Cd₃Hg₂Se₅ (space group R3m) by DFT (r2SCAN) => mean atomic volume 29.1 A^3/atom
Ca₄S₃Se (space group P4/mmm), at a pressure of 0.5 GPa by DFT (PBEsol) => static k value 11.8
O₆Sc₂SnZn (space group R3), uniaxial strain ε = +2% along [0001] by DFT (r2SCAN) => mean atomic volume 11.7 A^3/atom
molybdenum dinitride (MoN₂) (space group P6̄m2), at a pressure of 10 GPa by PET-MAD-S 1.6 (machine-learned potential) => mean atomic volume 9.0 A^3/atom
Ge₂Re₃Sn (space group P6/mmm), with the lattice vectors of Mn₃SnGe₂ by optB86b-vdW => DOS within ~0.2 eV of EF 0.797 states/eV per atom
FePd₅V₂ (space group I4/mmm), with the lattice vectors of Co₂FePd₅ by DFT (r2SCAN) => DOS within ~0.2 eV of EF 0.924 states/eV per atom, spin polarization near EF -19.03 %, largest atomic spin magnetic moment 3.524 μB
RbIO3 (space group Pmn21) by DFT (PBEsol) => real refractive index (193 nm) 1.835
Cd₄O₅Sr (space group I4/m) by DFT (PBEsol) (remark: doubtful) => mean electronic dielectric constant ε∞ 6.212, orientationally averaged refractive index in the long-wavelength limit 2.492
Mo6RuAg (space group Pm-3) by DFT (PBEsol) (remark: without LO-TO splitting) => highest optical phonon frequency at Γ 256 cm-1
SrTaPt (space group P4/nmm) by hybrid DFT (HSE06) => wavenumber of the lowest-lying optical phonon at the Brillouin zone centre (negative if imaginary) 77.99 cm-1
Y2RhSi2 (space group P4/mbm) by DFT (PBEsol) (remark: doubtful: the cell is unstable against strain in DFT) => second-order elastic constant C11 -71.97 GPa, second-order elastic constant C12 359.4 GPa, second-order elastic constant C13 78.52 GPa, second-order elastic constant C33 213.1 GPa, second-order elastic constant C44 85.94 GPa
Cd₂MgS₃ (space group P3̄m1) by hybrid DFT (HSE06) => computed electronic band gap 1.92 eV
W2CoRh (space group Pmm2) by r²SCAN+rVV10 => mean atomic volume 13.7 A^3/atom
BBaS₃ (space group P1) by DFT (PBEsol) => wavenumber of the lowest-lying optical phonon at the Brillouin zone centre (negative if imaginary) 52.48 cm-1, mean electronic dielectric constant ε∞ 5.010, orientationally averaged refractive index in the long-wavelength limit 2.238
AuCu₅ (space group P6̄2m), with the lattice vectors of AuZn₅ by hybrid DFT (HSE06) (remark: without LO-TO splitting) => highest optical phonon frequency at Γ 151 cm-1
AgCdPt₃ (space group P2/m) by PET-MAD-S 1.6 (machine-learned potential) => formation energy -0.14 eV atom⁻¹
ZnMoN2 (space group P63/mmc), -0.5% biaxial strain in the (0001) plane by DFT-LDA => computed minimum direct band gap 1.508 eV
Al₃InSb₄ (space group Pmm2), +1.6% [100] uniaxial strain, lateral dimensions fixed by DFT (PBEsol) (remark: doubtful) => mean electronic dielectric constant ε∞ 13.32, orientationally averaged refractive index in the long-wavelength limit 3.650
GaHfPd (space group P6̄m2) by DFT (PBEsol) => formation energy -0.71 eV atom⁻¹
AlAs₂Ga₃P₂ (space group Fmm2), +1.8% shear deformation between [010] and [001] by DFT (r2SCAN) => static k value 11.7
MoS₃TaTe (space group P3m1), -2% (0001) biaxial strain by r²SCAN+rVV10 (remark: doubtful: a missing or small moment may come from starting with too little spin, or none) => net spin moment 0.00 μB/atom
Ba₂CuIr (space group R3m) by DFT-LDA => formation energy -0.12 eV atom⁻¹
AlInSi₂ (space group P4/mmm) by DFT (PBEsol) => wavenumber of the lowest-lying optical phonon at the Brillouin zone centre (negative if imaginary) 69.22 cm-1
N₃Ta₂Ti (space group P6₃/mmc) by r²SCAN+SOC => formation energy -1.25 eV atom⁻¹
RbBa2AgBr6 (space group R3) by DFT (PBEsol) => second-order elastic constant C33 20.15 GPa, second-order elastic constant C44 5.23 GPa, Poisson's ratio νH in the Hill approximation 0.402, longitudinal wave velocity of the polycrystalline aggregate 2.473 km/s, polycrystalline transverse sound velocity 1.002 km/s, elastic-constant Debye temperature TD 100.5 K
silver aluminum sulfide (AgAlS₂) (space group P3m1), -0.5% (101̄0) biaxial strain by PET-OMAD-S (machine-learned potential) => energy difference ΔE with respect to the unstrained lattice 0.460 meV atom⁻¹, ⟨σ∥⟩ (tension positive) -0.837 GPa
AgHS (space group Aem2), -0.75% (100) biaxial strain by LC-ωPBE => computed minimum direct band gap 8.548 eV
MgPb₃Sn₂Te₆ (space group C2/m), at a pressure of 4 GPa by hybrid DFT (HSE06) => computed minimum direct band gap 0.741 eV
Be₂S₂SeTe₃Zn₄ (space group C2) by DFT (PBEsol) => longitudinal wave velocity of the polycrystalline aggregate 4.555 km/s, polycrystalline transverse sound velocity 2.480 km/s, elastic-constant Debye temperature TD 294.2 K
FeMn3B2 (space group Fmm2), +2% biaxial strain in the (001) plane by DFT (r2SCAN) => cell length a 4.108 Å, unit-cell parameter b 7.141 Å, c lattice constant 7.055 Å, density ρ 7.775 g/cc, average nearest-neighbor distance 2.117 Å, shortest Mn–neighbor distance in the first coordination shell 2.143 Å
Ba₂IrNZn (space group P4/mmm) by N12 => DOS within ~0.2 eV of EF 0.467 states/eV per atom
Al₃In₂N₅ (space group R3m), at a pressure of 15 GPa by CHGNet 0.3.0 (machine-learned potential) => mean atomic volume 11.7 A^3/atom